Computed values

We ran PBEsol on the (100) facet of AgCsF₃ (#140) (9.5 Å slab) and found that its E_vac − EF is 6.25 eV.